Simulation summary

formula; case; functional; remark; O 1s XPS binding energy shift (initial-state approximation) referenced to the mean of all O sites in the defect-free film [eV]; initial-state oxygen 1s core-electron binding energy minus that of the same atom without the defect [eV]
amorphous form of InGaZnO₄; "O atom (bonded to 1 In and 2 Ga; 2.72 Å from the defect) at an O vacancy (charge +2; the missing O was bonded to 2 In and 1 Ga; nearest metals Ga at 2.1 Å, In at 2.5 Å, In at 2.5 Å, Ga at 2.6 Å and Ga at 3.3 Å)"; r2SCAN meta-GGA; "not checked against measurements; a learned potential made the glass; without the cell's charged background, about 0.2 eV higher per unit of positive charge; with the core hole its sign may differ"; 0.07; 0.27
amorphous In-Ga-Zn oxide (In:Ga:Zn = 3:1:2); "O atom (neighbours Ga at 1.83 Å (which has 4 O), Zn at 1.86 Å (4 O), In at 2.08 Å (5 O); 3.05 Å from the defect) at an O vacancy holding one H (charge +1; as H on metal; the missing O was bonded to 2 In, 1 Ga and 1 Zn; nearest metals In at 2.0 Å, In at 2.2 Å, Ga at 2.3 Å, Zn at 2.9 Å and Ga at 3.3 Å)"; r2SCAN meta-GGA; "not checked against measurements; a learned potential made the glass; without the cell's charged background, about 0.2 eV higher per unit of positive charge; with the core hole its sign may differ"; -0.04; -1.09
amorphous Ga-Zn mixed oxide with a molar Ga-to-Zn ratio of 5:1; "O atom (bonded to 3 Ga; 3.17 Å from the defect) at an O vacancy (charge 0; the missing O was bonded to 3 Ga; nearest metals Ga at 1.5 Å, Ga at 1.6 Å, Ga at 2.2 Å, Ga at 3.4 Å and Ga at 3.7 Å)"; r2SCAN meta-GGA; "not checked against measurements; a learned potential made the glass; with the core hole its sign may differ"; 0.43; -0.06
non-crystalline In–Ga–Zn oxide with [In]:[Ga]:[Zn] = 5:1:6; "O atom (bonded to 2 In and 1 Ga; 3.05 Å from the defect) at an O vacancy (charge 0; the missing O was bonded to 3 In; nearest metals In at 1.3 Å, In at 2.2 Å, In at 3.0 Å, Zn at 3.3 Å and In at 3.3 Å)"; r2SCAN meta-GGA; "not checked against measurements; a learned potential made the glass; includes a lasting rearrangement of the glass; with the core hole its sign may differ"; 0.05; 0.31
amorphous form of Ga₂O₃; "O atom (bonded to 3 Ga; 2.62 Å from the defect) at an O vacancy holding one H (charge +1; as H on metal; the missing O was bonded to 3 Ga; nearest metals Ga at 1.8 Å, Ga at 1.8 Å, Ga at 2.6 Å, Ga at 3.1 Å and Ga at 3.4 Å)"; r2SCAN meta-GGA; "not checked against measurements; a learned potential made the glass; without the cell's charged background, about 0.2 eV higher per unit of positive charge; with the core hole its sign may differ"; 0.07; 0.04
amorphous In-Zn oxide (In:Zn = 5:1); "O atom (bonded to 4 In; 2.73 Å from the defect) at interstitial H (charge -1; as H on metal; nearest metals In at 1.9 Å, In at 2.3 Å, Zn at 2.6 Å, Zn at 2.9 Å and In at 3.2 Å)"; r2SCAN meta-GGA; "not checked against measurements; a learned potential made the glass; usually not the lowest form at this charge; without the cell's charged background, about 0.2 eV higher per unit of positive charge; with the core hole its sign may differ"; -0.24; -0.20
non-crystalline In–Ga–Zn oxide with [In]:[Ga]:[Zn] = 1:4:1; "O atom (bonded to 1 In and 2 Ga; 3.12 Å from the defect) at interstitial H (charge -1; as H on metal; nearest metals In at 1.9 Å, In at 2.0 Å, Zn at 2.8 Å, In at 2.9 Å and Ga at 3.2 Å)"; r2SCAN meta-GGA; "not checked against measurements; a learned potential made the glass; usually not the lowest form at this charge; without the cell's charged background, about 0.2 eV higher per unit of positive charge; with the core hole its sign may differ"; -0.16; -0.20
amorphous form of In₂O₃; "O atom (bonded to 4 In; 3.12 Å from the defect) at an O vacancy holding two H (charge 0; as two H on metals; the missing O was bonded to 4 In; nearest metals In at 2.1 Å, In at 2.4 Å, In at 2.7 Å, In at 2.8 Å and In at 3.5 Å)"; r2SCAN meta-GGA; "not checked against measurements; a learned potential made the glass; includes a lasting rearrangement of the glass; with the core hole its sign may differ"; 0.43; 0.16